{"formula": "a-InGaZnO4", "case": "O atom (neighbours Ga at 1.98 Å (which has 5 O), In at 2.08 Å (4 O), In at 2.16 Å (6 O), In at 2.32 Å (7 O); 4.0 Å from the defect) at an O vacancy (charge +2; the missing O was bonded to 1 In, 2 Ga and 1 Zn; nearest metals Ga at 2.2 Å, Ga at 2.2 Å, In at 2.3 Å, Zn at 2.7 Å and In at 3.3 Å)", "xc": "r2SCAN ΔSCF", "remark": "not checked against measurements; a learned potential made the glass; without the cell's charged background, about 0.2 eV higher per unit of positive charge", "core-level O 1s binding-energy shift (relative to its element's mean in the defect-free film) [eV]": -0.19}